[HISS] dangling-bond center P2O≡In• near the interface between Al2O3 and an In-terminated InP(001) substrate, 0.4 Å into the InP from interface 2, the lower cation-terminated (001) face of InP against Al2O3, total charge +1, reaction: In-H + H on an anion → bare In + H2 (remark: one path at one site in one model; not checked against measurements): activation energy of the forward reaction = 0.85 eV
[r²SCAN+rVV10] terminal O atom attached to only one Al near the a-Al2O3/monolayer MoS2 heterointerface, 0.9 Å into the amorphous Al2O3 from interface 2, total charge 0, reaction: O-H → bare O + H on a nearby anion (remark: one path at one site in one model; a route with other bond changes is lower; not checked against measurements): activation energy of the forward reaction = 3.65 eV, backward barrier = 0.34 eV
[HSE06] normal Hf-O bond in the near-interface region of HfO2 on Ge(001), 1.8 Å into the amorphous HfO2 from interface 1, the upper (001) face of Ge against HfO2, total charge 0, reaction: among the atoms of Hf-O + HF, a step that breaks O-Hf, O-Hf, O-Hf, O-Hf, Hf-O and O-H and forms O-Hf and O-H (remark: one path at one site in one model; a more direct path may be much lower; not checked against measurements): activation energy of the forward reaction = 1.81 eV, backward barrier = 2.41 eV
[HSE06] (Ga2Al)≡N• dangling bond near the Si3N4/polar Al0.25Ga0.75N interfaces, 1.0 Å into the Al0.25Ga0.75N from interface 2, the N face, (000-1), of Al0.25Ga0.75N against Si3N4, total charge 0, reaction: N-H → bare N + H on a nearby anion (remark: one path at one site in one model; the bonds that change differ from those named; not checked against measurements): activation energy of the forward reaction = 0.71 eV, backward barrier = 1.24 eV, reaction energy (negative = exothermic) = -0.54 eV
[HISS] SiO2 on Si0.75Ge0.25(110) with the in-plane lattice parameter of the Si0.75Ge0.25 fixed to that of Si, Si dangling bond (backed by three Si, a centre of the Pb family) near the interface, 0.7 Å into the Si0.75Ge0.25 from interface 2, total charge 0, reaction: Si-H + H2O → Si-OH + H2 (remark: one path at one site in one model; the bonds that change differ from those named; the reactants have a lower arrangement; not checked against measurements): activation energy of the forward reaction = 1.42 eV
[HISS] V_O near the SiO2/4H-SiC interface, polar (0001) and (000-1) faces, 1.2 Å into the amorphous SiO2 from interface 2, the C face, (000-1), of 4H-SiC against SiO2, total charge 0, reaction: Si-Si + H2O → Si-OH + H-Si (remark: one path at one site in one model; the top is that of the reactants' approach, before the bond breaks; the bond breaks after this top; not checked against measurements): activation energy of the forward reaction = 0.09 eV, backward barrier = 2.61 eV
[r²SCAN] a Si dangling bond (backed by three O) near the interface of SiO2 on Si(111) (model 2), 1.2 Å into the amorphous SiO2 from interface 1, total charge 0, reaction: Si• + H2 → Si-H + H (remark: one path at one site in one model; the same calculation in HSE06 missed its lab check): activation energy of the forward reaction = 0.42 eV, backward barrier = 0.08 eV, reaction energy (negative = exothermic) = 0.34 eV
[r²SCAN] Si dangling bond backed by two Si and one Ge near the interface of the HfO2/SiO2 stack on Si0.75Ge0.25(001) strained to Si, 0.4 Å into the Si0.75Ge0.25 from interface 1, the upper (001) face of Si0.75Ge0.25 against SiO2, total charge 0, reaction: Si-H + H2O → Si-OH + H2 (remark: one path at one site in one model; more than one step, with one saddle converged; not checked against measurements): activation energy of the forward reaction = 2.95 eV
[HSE06] regular Hf–O bond near the interface of orthorhombic-phase HfO2(100) on amorphous SiO2, 0.6 Å into the orthorhombic HfO2 from interface 1, total charge 0, reaction: Hf-O + H2 → Hf-H + H-O (remark: one path at one site in one model; not checked against measurements): activation energy of the forward reaction = 1.59 eV, backward barrier = 0.88 eV, reaction energy (negative = exothermic) = 0.71 eV
[HISS] near-interface Ge dangling bond backed by three Ge, GeO2 on Ge(001), 0.9 Å into the Ge from interface 1, total charge 0, reaction: Ge-H + HCl → Ge-Cl + H2 (remark: one path at one site in one model; not checked against measurements): activation energy of the forward reaction = 1.89 eV, backward barrier = 1.28 eV, reaction energy (negative = exothermic) = 0.61 eV
[HSE06] regular Si-O bond near the interface of SiO2 on Si0.5Ge0.5(001) strained to Si, 0.6 Å into the Si0.5Ge0.5 from interface 1, total charge 0, reaction: Si-O + H2O → Si-OH + H-O (remark: one path at one site in one model; not checked against measurements): activation energy of the forward reaction = 1.58 eV, backward barrier = 0.57 eV, reaction energy (negative = exothermic) = 1.00 eV
[HSE06] oxygen vacancy near the a-Al2O3/a-SiO2 interface, 5.2 Å into the amorphous Al2O3 from interface 1, total charge +2, reaction: H in the O vacancy + H on a nearby anion → the vacancy + H2 (remark: one path at one site in one model; an end point may not be fully relaxed; may include a change elsewhere in the stack; not checked against measurements): activation energy of the forward reaction = 0.50 eV
[r²SCAN+rVV10] regular Zr-O bond near the interface of crystalline monoclinic ZrO2(001) on amorphous SiO2, 0.3 Å into the monoclinic ZrO2 from interface 1, total charge 0, reaction: Zr-O + H2 → Zr-H + H-O (remark: one path at one site in one model; not checked against measurements): activation energy of the forward reaction = 1.67 eV, backward barrier = 0.51 eV, reaction energy (negative = exothermic) = 1.16 eV